DFT results

compound & system & functional & remark & result \\
\hline
freestanding ZrO₂ membrane with (001) faces and 6 cation layers, derived from the centrosymmetric Pbcn polymorph & planes indexed using lattice constants 5.0, 5.6, 5.2 Å, after adsorption of 1 H₂O on each face of the 28 Å² cell & r²SCAN+rVV10 & not checked against measurements; the Pbcn crystal isn't quite a minimum; it may have no barrier to the lower form; only metastable & average bond distance in metal layer 1 counting inward from the surface (mean of top and bottom) 2.099 Å; average bond distance in metal layer 2 counting inward from the surface (mean of top and bottom) 2.124 Å; average bond distance in metal layer 3 counting inward from the surface (mean of top and bottom) 2.114 Å \\
a free-standing (001) film of 6 cation layers cut from polar orthorhombic (Pca21) HfO2 & polar axis c, with 2 HF taken up on each face per 26 Å² cell, faces named by its polarization as cut & r²SCAN+rVV10 & not checked against measurements; the film left that phase as it relaxed, and what it became depends on the search & mean metal–ligand bond distance ⟨d⟩ in metal layer 1 numbered from the positive polar face 2.099 Å; mean metal–ligand bond distance ⟨d⟩ in metal layer 2 numbered from the positive polar face 2.110 Å; mean metal–ligand bond distance ⟨d⟩ in metal layer 3 numbered from the positive polar face 2.108 Å; mean metal–ligand bond distance ⟨d⟩ in metal layer 4 numbered from the positive polar face 2.108 Å; mean metal–ligand bond distance ⟨d⟩ in metal layer 5 numbered from the positive polar face 2.110 Å; mean metal–ligand bond distance ⟨d⟩ in metal layer 6 numbered from the positive polar face 2.096 Å \\
a free-standing (001) film of 6 cation layers cut from polar orthorhombic (Pca21) Hf0.5Zr0.5O2 & polar axis c, Hf and Zr in alternate planes, 1×2 cell, with 1 × (OH⁻ added on the positive face and H⁺ added on the negative face) per 53 Å² cell & r²SCAN+rVV10 & not checked against measurements & mean metal–ligand bond distance ⟨d⟩ in metal layer 1 numbered from the positive polar face 2.075 Å; mean metal–ligand bond distance ⟨d⟩ in metal layer 2 numbered from the positive polar face 2.136 Å; mean metal–ligand bond distance ⟨d⟩ in metal layer 3 numbered from the positive polar face 2.128 Å; mean metal–ligand bond distance ⟨d⟩ in metal layer 4 numbered from the positive polar face 2.147 Å; mean metal–ligand bond distance ⟨d⟩ in metal layer 5 numbered from the positive polar face 2.148 Å; mean metal–ligand bond distance ⟨d⟩ in metal layer 6 numbered from the positive polar face 2.065 Å \\